Calculated properties

r2SCAN run on Y₆PbGe₃Si₄ [P1], biaxially strained by -1.5% in the (001) plane finished: volume = 21.7 Å^3/atom